- N interstitial at the (101) twin boundary in MnP-type NiSi, area per solute atom of 1.01 nm²: RPBE (remark: not checked against measurements) E_seg,min (bulk interstitial reference in NiSi, negative = bound) -1.48 eV